With HSEsol, we obtain for the neutral point defect V_F (site 1 of 4) in F6 In1 Ti1 Tl1 (space group Cm) (calculated in a cell of 36 atoms) a calculated maximum bandgap in the neighbourhood of the Fermi energy of 2.404 eV, a calculated HOMO-LUMO energy gap ΔE_HL of 0.763 eV, a net μ_spin per cell of 1 μB and a maximum atom-resolved spin moment of 0.709 μB.